DFT results

## clean Cu(111), tricarbonyl(trimethylenemethane)ruthenium adsorbed on a full inhibitor layer of 1,3-diisopropylimidazol-2-ylidene (bound by IiPr → IiPr*; 1.3 per nm²), less one molecule per cell,, 1.48 nm² supercell
optB88-vdW//r2SCAN+rVV10 results
remark: not checked against measurements
molecular ΔE_ads (negative for binding): -0.56 eV

## clean W(110), pentakis(dimethylamido)tantalum adsorbed on a full inhibitor layer of butanethiol (bound by BuSH → C4H9S* + ½ H2; 6.1 per nm²), 1.48 nm² supercell
optB88-vdW//r2SCAN+rVV10 results
remark: not checked against measurements
molecular ΔE_ads (negative for binding): -0.75 eV

## bare TiN(100), tris(cyclopentadienyl)lanthanum adsorbed on a full inhibitor layer of aniline (bound by aniline → C6H6N* + ½ H2; 4.5 per nm²), 1.78 nm² cell
r2SCAN+rVV10 results
remark: not checked against measurements; its electronic state is in doubt
molecular ΔE_ads (negative for binding): -0.82 eV

## hydroxylated monoclinic HfO2(-111), with 2.3 terminal OH and 2.3 bridging OH per nm², bis(ethylcyclopentadienyl)ruthenium adsorbed on a full inhibitor layer of (dimethylamino)trimethylsilane (bound by SiMe3(NMe2) + H* → SiC3H9* + C2H7N; 3.1 per nm²), 1.31 nm² cell
HSE06-D3(BJ)//r2SCAN+rVV10 results
remark: not checked against measurements; crowded by its periodic images
molecular ΔE_ads (negative for binding): -0.73 eV

## clean Ru(0001), tetrakis(dimethylamido)hafnium adsorbed on a full inhibitor layer of benzenethiol (bound by PhSH → C6H5S* + ½ H2; 1.9 per nm²), less one molecule per cell,, 1.57 nm² supercell
optB88-vdW//r2SCAN+rVV10 results
remark: not checked against measurements; the inhibitors move aside, over an unknown barrier
molecular ΔE_ads (negative for binding): -2.22 eV

## disordered RuO2 layer on Ru(0001), with 3.8 OH per nm² (a model of ruthenium's native oxide), tris(acetylacetonato)ruthenium adsorbed, 1.57 nm² cell
RPBE//r2SCAN+rVV10 results
remark: not checked against measurements; its electronic state is in doubt; one patch of a glass that a learned potential made
molecular ΔE_ads (negative for binding): 0.84 eV

## amorphous SiO2 with 4.1 OH per nm², H2 adsorbed on a full inhibitor layer of octylphosphonic acid (bound by OctPO3H2 + OH* → PC8H18O3* + H2O; 4.1 per nm²), 1.45 nm² cell
HSE06-D3(BJ)//r2SCAN+rVV10 results
remark: r2SCAN+rVV10 missed its lab check on layers' densities and losses; one patch of a glass that a learned potential made; the reference surface relaxed to a lower form; the slab has a lower form
molecular ΔE_ads (negative for binding): -0.05 eV

## clean (111) face of CoSi2 exposing a Si-Co-Si triple layer, tricarbonyl(trimethylenemethane)ruthenium adsorbed on a full inhibitor layer of aniline (bound by aniline → C6H6N* + H*; 3.6 per nm²), 1.10 nm² supercell
rev-vdW-DF2//r2SCAN+rVV10 results
remark: not checked against measurements
molecular ΔE_ads (negative for binding): -0.52 eV

## amorphous Al2O3 with 7.2 OH per nm², (cyclopentadienyl)indium adsorbed on a full inhibitor layer of (dimethylamino)trimethylsilane (bound by SiMe3(NMe2) + H* → SiC3H9* + C2H7N; 2.7 per nm²), 1.11 nm² cell
ωB97M-V//r2SCAN+rVV10 results
remark: not checked against measurements; one patch of a glass that a learned potential made; the slab has a lower form
molecular ΔE_ads (negative for binding): -0.74 eV

## Si(100)-(2×1) with H-Si-Si-H surface dimers (one H per dimer atom), bis(cyclopentadienyl)nickel adsorbed, 1.18 nm² supercell
optB88-vdW//r2SCAN+rVV10 results
remark: not checked against measurements
molecular ΔE_ads (negative for binding): -0.65 eV

## Mo(110)-(2×1)-O (0.5 ML, threefold hollow sites), tetrakis(ethylmethylamido)hafnium adsorbed, 1.12 nm² supercell
optB88-vdW//r2SCAN+rVV10 results
remark: not checked against measurements; crowded by its periodic images
molecular ΔE_ads (negative for binding): -2.68 eV

## hydroxylated monoclinic ZrO2(-111) facet bearing 4.5 bridging OH groups per square nanometer, bis(acetylacetonato)dicarbonylruthenium adsorbed, 1.33 nm² supercell
ωB97M-V//r2SCAN+rVV10 results
remark: not checked against measurements; crowded by its periodic images; includes a rearrangement of the surface; the adsorbed molecule has a nearly broken bond
molecular ΔE_ads (negative for binding): -2.26 eV